{"compound": "Cu diffusion along the coincidence interface of Ru(0001) with Ta-terminated WC-type TaN(0001)", "system": "matched at 16:13 surface cells, rotated by 13.9°, TaN strained by 2.2% and 2.2%", "method": "PBEsol", "remark": "the same calculation in r2SCAN missed its lab check; an idealized interface; metastable, as the host can rebuild around the defect", "migration barrier of the Cu_Ru–V_Ru complex in the [21̄1̄0] direction [eV]": 2.50, "migration barrier of the Cu_Ru–V_Ru complex in the [011̄0] direction [eV]": 2.50}